First-principles data

* BaSbGaS4 in P21/m, Br substituting for S (site 1 of 3), 1 in 16: HSE06 (remark: doubtful) cell spin magnetic moment 1 Bohr magnetons